Computed values

Within phonons alone in r2SCAN, at 300 K, Al$_{2}$B$_{3}$ in R$\bar{3}$m, No. 166 is found to have an electronic mean free path ℓ at room temperature from r²SCAN, with any spin–orbit coupling correction included of 19.1 nm and a ρ$_{ph}$(300 K) of 6.72 micro-ohm cm. Within phonons alone in r2SCAN, at 300 K, YAg6Zn6 in Immm is found to have an electronic mean free path ℓ at room temperature from r²SCAN, with any spin–orbit coupling correction included of 8.5 nm and a resistivity due to phonon scattering at room temperature, calculated with the r2SCAN functional and any correction for spin-orbit interaction of 18.77 micro-ohm cm. Within phonons alone in r2SCAN, at 300 K, Pd$_{3}$S$_{8}$ in R$\bar{3}$, No. 148 is found to have an electronic mean free path ℓ at room temperature from r²SCAN, with any spin–orbit coupling correction included of 4.9 nm and a ρ$_{ph}$(300 K) of 42.71 micro-ohm cm. Ti$_{7}$B$_{10}$N$_{2}$ in P$\bar{6}$m2, No. 187 was studied in phonons alone in r2SCAN, at 300 K, where its electronic mean free path ℓ at room temperature from r²SCAN, with any spin–orbit coupling correction included equals 11.7 nm and its ρ$_{ph}$(300 K) equals 25.76 micro-ohm cm. Within the Boltzmann equation for a metal (on r2SCAN's electron-phonon coupling, with PBEsol's spin-orbit correction), Pt2Te3 in R-3m is found to have an electronic mean free path ℓ at room temperature from r²SCAN, with any spin–orbit coupling correction included of 10.2 nm, a resistivity due to phonon scattering at room temperature, calculated with the r2SCAN functional and any correction for spin-orbit interaction of 32.96 micro-ohm cm, a r2SCAN resistivity of a square wire of width 8 nm at room temperature, including any spin-orbit correction of 48.4 micro-ohm cm, an electron transport relaxation time τ$_{tr}$ at room temperature (Drude model, r2SCAN, incl. any SOC correction) of 17.6 fs, a maximum-to-minimum directional resistivity ratio of 4.23 and a phonon-limited resistivity along the most conductive direction at room temperature of 24.57 micro-ohm cm. Ni2AlSi3 in I-42d was studied in phonons alone in r2SCAN, at 300 K, where its electronic mean free path ℓ at room temperature from r²SCAN, with any spin–orbit coupling correction included equals 27.7 nm and its ρ$_{ph}$(300 K) equals 5.52 micro-ohm cm. Within phonons alone in r2SCAN, at 300 K, Al$_{4}$Si in I4/m, No. 87 is found to have an electronic mean free path ℓ at room temperature from r²SCAN, with any spin–orbit coupling correction included of 11.5 nm and a ρ$_{ph}$(300 K) of 5.06 micro-ohm cm. Within phonons alone in r2SCAN, at 300 K, Pd$_{6}$ZrSc in P6$_{3}$/mmc, No. 194 is found to have an electronic mean free path ℓ at room temperature from r²SCAN, with any spin–orbit coupling correction included of 35.4 nm and a resistivity due to phonon scattering at room temperature, calculated with the r2SCAN functional and any correction for spin-orbit interaction of 6.69 micro-ohm cm. Within phonons alone in r2SCAN, at 300 K, Ni3Ga2Al in P-3m1 is found to have an electronic mean free path ℓ at room temperature from r²SCAN, with any spin–orbit coupling correction included of 11.1 nm and a resistivity due to phonon scattering at room temperature, calculated with the r2SCAN functional and any correction for spin-orbit interaction of 8.83 micro-ohm cm. AlHf$_{2}$Si$_{2}$ in Immm, No. 71 was studied in the Boltzmann equation for a metal (on r2SCAN's electron-phonon coupling, with PBEsol's spin-orbit correction), where its electronic mean free path ℓ at room temperature from r²SCAN, with any spin–orbit coupling correction included equals 7.6 nm, its resistivity due to phonon scattering at room temperature, calculated with the r2SCAN functional and any correction for spin-orbit interaction equals 24.56 micro-ohm cm, its r2SCAN resistivity of a square wire of width 8 nm at room temperature, including any spin-orbit correction equals 34.0 micro-ohm cm, its electron transport relaxation time τ$_{tr}$ at room temperature (Drude model, r2SCAN, incl. any SOC correction) equals 11.3 fs, its maximum-to-minimum directional resistivity ratio equals 1.83 and its phonon-limited resistivity along the most conductive direction at room temperature equals 19.38 micro-ohm cm. V$_{4}$C$_{3}$ in Cmmm, No. 65 was studied in phonons alone in r2SCAN, at 300 K, where its electronic mean free path ℓ at room temperature from r²SCAN, with any spin–orbit coupling correction included equals 4.0 nm and its resistivity due to phonon scattering at room temperature, calculated with the r2SCAN functional and any correction for spin-orbit interaction equals 29.63 micro-ohm cm. Bi$_{2}$Zr$_{6}$P in P$\bar{6}$2m, No. 189 was studied in the Boltzmann equation for a metal (on r2SCAN's electron-phonon coupling, with PBEsol's spin-orbit correction), where its electronic mean free path ℓ at room temperature from r²SCAN, with any spin–orbit coupling correction included equals 2.1 nm, its resistivity due to phonon scattering at room temperature, calculated with the r2SCAN functional and any correction for spin-orbit interaction equals 146.47 micro-ohm cm, its r2SCAN resistivity of a square wire of width 8 nm at room temperature, including any spin-orbit correction equals 111.3 micro-ohm cm, its electron transport relaxation time τ$_{tr}$ at room temperature (Drude model, r2SCAN, incl. any SOC correction) equals 6.8 fs, its resistivity anisotropy ρ$_{max}$/ρ$_{min}$ (r2SCAN, with any spin-orbit correction) equals 1.99 and its phonon-limited resistivity at room temperature along the most conductive direction (r2SCAN, with any spin-orbit correction) equals 97.83 micro-ohm cm. Within phonons alone in r2SCAN, at 300 K, CuGeAsSe in R3m, No. 160 is found to have an electronic mean free path ℓ at room temperature from r²SCAN, with any spin–orbit coupling correction included of 15.5 nm and a resistivity due to phonon scattering at room temperature, calculated with the r2SCAN functional and any correction for spin-orbit interaction of 58.92 micro-ohm cm. ScTe in P6$_{3}$/mmc, No. 194 was studied in the Boltzmann equation for a metal (on r2SCAN's electron-phonon coupling, with PBEsol's spin-orbit correction), where its electronic mean free path ℓ at room temperature from r²SCAN, with any spin–orbit coupling correction included equals 4.2 nm, its resistivity due to phonon scattering at room temperature, calculated with the r2SCAN functional and any correction for spin-orbit interaction equals 85.53 micro-ohm cm, its r2SCAN resistivity of a square wire of width 8 nm at room temperature, including any spin-orbit correction equals 95.2 micro-ohm cm, its Drude scattering time τ at room temperature equals 11.6 fs, its resistivity anisotropy ρ$_{max}$/ρ$_{min}$ (r2SCAN, with any spin-orbit correction) equals 2.07 and its phonon-limited resistivity at room temperature along the most conductive direction (r2SCAN, with any spin-orbit correction) equals 70.78 micro-ohm cm. Within phonons alone in r2SCAN, at 300 K, PdLi$_{2}$Si in P4$_{2}$/mmc, No. 131 is found to have an electronic mean free path ℓ at room temperature from r²SCAN, with any spin–orbit coupling correction included of 19.7 nm and a ρ$_{ph}$(300 K) of 12.07 micro-ohm cm. InRhMg in P$\bar{6}$2m, No. 189 was studied in phonons alone in r2SCAN, at 300 K, where its electronic mean free path ℓ at room temperature from r²SCAN, with any spin–orbit coupling correction included equals 10.9 nm and its resistivity due to phonon scattering at room temperature, calculated with the r2SCAN functional and any correction for spin-orbit interaction equals 12.66 micro-ohm cm. Within the Boltzmann equation for a metal (on r2SCAN's electron-phonon coupling, with PBEsol's spin-orbit correction), In$_{6}$AuSr in P4/mmm, No. 123 is found to have an electronic mean free path ℓ at room temperature from r²SCAN, with any spin–orbit coupling correction included of 8.9 nm, a resistivity due to phonon scattering at room temperature, calculated with the r2SCAN functional and any correction for spin-orbit interaction of 23.63 micro-ohm cm, a r2SCAN resistivity of a square wire of width 8 nm at room temperature, including any spin-orbit correction of 39.2 micro-ohm cm, an electron transport relaxation time τ$_{tr}$ at room temperature (Drude model, r2SCAN, incl. any SOC correction) of 8.9 fs, a maximum-to-minimum directional resistivity ratio of 2.52 and a phonon-limited resistivity along the most conductive direction at room temperature of 18.88 micro-ohm cm. Ta$_{2}$ZrC$_{2}$ in Immm, No. 71 was studied in the Boltzmann equation for a metal (on r2SCAN's electron-phonon coupling, with PBEsol's spin-orbit correction), where its electronic mean free path ℓ at room temperature from r²SCAN, with any spin–orbit coupling correction included equals 8.8 nm, its ρ$_{ph}$(300 K) equals 19.90 micro-ohm cm, its r2SCAN resistivity of a square wire of width 8 nm at room temperature, including any spin-orbit correction equals 21.8 micro-ohm cm, its electron transport relaxation time τ$_{tr}$ at room temperature (Drude model, r2SCAN, incl. any SOC correction) equals 14.4 fs, its resistivity anisotropy ρ$_{max}$/ρ$_{min}$ (r2SCAN, with any spin-orbit correction) equals 3.49 and its phonon-limited resistivity at room temperature along the most conductive direction (r2SCAN, with any spin-orbit correction) equals 12.88 micro-ohm cm. Hf$_{6}$O in R$\bar{3}$, No. 148 was studied in the Boltzmann equation for a metal (on r2SCAN's electron-phonon coupling, with PBEsol's spin-orbit correction), where its electronic mean free path ℓ at room temperature from r²SCAN, with any spin–orbit coupling correction included equals 7.6 nm, its ρ$_{ph}$(300 K) equals 61.81 micro-ohm cm, its r2SCAN resistivity of a square wire of width 8 nm at room temperature, including any spin-orbit correction equals 77.2 micro-ohm cm, its electron transport relaxation time τ$_{tr}$ at room temperature (Drude model, r2SCAN, incl. any SOC correction) equals 19.3 fs, its resistivity anisotropy ρ$_{max}$/ρ$_{min}$ (r2SCAN, with any spin-orbit correction) equals 1.61 and its phonon-limited resistivity at room temperature along the most conductive direction (r2SCAN, with any spin-orbit correction) equals 46.27 micro-ohm cm. V$_{3}$SiC$_{2}$ in P6$_{3}$/mmc, No. 194 was studied in phonons alone in r2SCAN, at 300 K, where its electronic mean free path ℓ at room temperature from r²SCAN, with any spin–orbit coupling correction included equals 2.9 nm and its ρ$_{ph}$(300 K) equals 40.38 micro-ohm cm. Within the Boltzmann equation for a metal (on r2SCAN's electron-phonon coupling, with PBEsol's spin-orbit correction), Os$_{3}$RuTi$_{4}$ in R$\bar{3}$m, No. 166 is found to have an electronic mean free path ℓ at room temperature from r²SCAN, with any spin–orbit coupling correction included of 46.9 nm, a resistivity due to phonon scattering at room temperature, calculated with the r2SCAN functional and any correction for spin-orbit interaction of 6.30 micro-ohm cm, a r2SCAN resistivity of a square wire of width 8 nm at room temperature, including any spin-orbit correction of 35.6 micro-ohm cm, a Drude scattering time τ at room temperature of 62.5 fs, a resistivity anisotropy ρ$_{max}$/ρ$_{min}$ (r2SCAN, with any spin-orbit correction) of 1.00 and a phonon-limited resistivity at room temperature along the most conductive direction (r2SCAN, with any spin-orbit correction) of 6.28 micro-ohm cm. TaZrB$_{4}$ in R$\bar{3}$m, No. 166 was studied in the Boltzmann equation for a metal (on r2SCAN's electron-phonon coupling, with PBEsol's spin-orbit correction), where its electronic mean free path ℓ at room temperature from r²SCAN, with any spin–orbit coupling correction included equals 36.9 nm, its ρ$_{ph}$(300 K) equals 8.74 micro-ohm cm, its r2SCAN resistivity of a square wire of width 8 nm at room temperature, including any spin-orbit correction equals 38.8 micro-ohm cm, its electron transport relaxation time τ$_{tr}$ at room temperature (Drude model, r2SCAN, incl. any SOC correction) equals 42.7 fs, its resistivity anisotropy ρ$_{max}$/ρ$_{min}$ (r2SCAN, with any spin-orbit correction) equals 1.01 and its phonon-limited resistivity at room temperature along the most conductive direction (r2SCAN, with any spin-orbit correction) equals 8.69 micro-ohm cm. In$_{3}$Se$_{4}$ in R$\bar{3}$m, No. 166 was studied in phonons alone in r2SCAN, at 300 K, where its electronic mean free path ℓ at room temperature from r²SCAN, with any spin–orbit coupling correction included equals 5.1 nm and its resistivity due to phonon scattering at room temperature, calculated with the r2SCAN functional and any correction for spin-orbit interaction equals 99.30 micro-ohm cm. Within phonons alone in r2SCAN, at 300 K, PdLa$_{5}$Se$_{4}$ in I4/mmm, No. 139 is found to have an electronic mean free path ℓ at room temperature from r²SCAN, with any spin–orbit coupling correction included of 4.3 nm and a resistivity due to phonon scattering at room temperature, calculated with the r2SCAN functional and any correction for spin-orbit interaction of 61.98 micro-ohm cm.